Computed values

Formula; Symmetry; Functional; Remark; Energy of mixing ΔE_mix (reference states: Ba4SbTe2Cl and Ca4SbTe2Cl, both in space group I4/mmm) [meV per atom]
CaBa3SbTe2Cl; Immm; DFT-LDA; doubtful: it includes the strain energy of another functional's geometry; 38.39